Calculated properties

Calculations on Rh3CuGa4 (space group P4/mmm) with PBEsol+DMFT yield a largest lasting moment of a d shell in the paramagnet of 0.035 μB, a largest instantaneous moment of a d shell of 1.166 μB and a mass enhancement of the quasiparticles of 1.071.
With HISS, we obtain for monoclinic MgY$_{2}$HfO$_{6}$ (space group P2$_{1}$/c, #14) a calculated band gap of 7.39 eV.
With SevenNet-l3i5 (machine-learned potential), we obtain for a substitutional Au impurity at the Al site (next to 10 Al and 2 Mo) in monoclinic MoAl$_{5}$ (space group C2/c, #15) (1 in 30) a substitution energy of -0.08 eV.
With r2SCAN meta-GGA, we obtain for orthorhombic MgHf$_{3}$Ti$_{2}$Ni$_{6}$ (space group Immm, #71) a volume of 14.7 Å³/atom.